Calculated properties

bare Cu(110), recoil ejection of Cu from the surface, kick 50° from the outward normal at a random open azimuth to the Cu atom, which has 7 Cu-Cu bonds to the surface and is outermost, 0.72 nm² cell at 0 K | r2SCAN molecular dynamics (remark: not checked against measurements; may be off, as the trajectory didn't conserve energy well) | estimated outward translational energy of the desorbed Cu atom after a recoil of 10.89 eV 0.01 eV